Calculated properties

Compound; Symmetry; Method; Remark; E_mix (ref. SrAuBi and SrAuSb, both F-43m) [meV/atom]
Sr2Au2BiSb; P-4m2; LDA; doubtful: it includes the strain energy of another functional's geometry; 1.534